First-principles data

We ran PBEsol+D3(BJ) on KCaSb (P4/nmm, No. 129) and found that its calculated band gap is 1.51 eV.
When Sr4Br3Cl5 (Pm) is calculated with HSE06, the average distance between Br and its 3 nearest neighbours is 3.097 Å and the average distance between Cl and its 3 nearest neighbours is 2.981 Å.